Simulation summary

When the 180° domain wall on (11-20) in wurtzite ZnS (the armchair inversion boundary) is calculated with r²SCAN+rVV10, the mean Zn bond length inside a domain is 2.326 Å, the average bond length of Zn at the domain wall is 2.323 Å and the average bond distance around Zn in the transition state of domain-wall migration is 2.316 Å.